Calculated properties

- loss of one F atom from adsorbed MoF$_5$ to the Mo(321) surface, leaving MoF$_4$* and F*: RPBE//rev-vdW-DF2 (remark: it probably has a faster way to split) reaction barrier measured from the adsorbed reactant 0.02 eV, energy of the activated complex relative to the reactant in the gas phase -3.23 eV